Simulation summary

DFT (PBEsol) predicts that AlInB6N8 [Cm, #8] has a mixing energy relative to AlB3N4 and InB3N4 in the Pm structure of 17.48 meV per atom.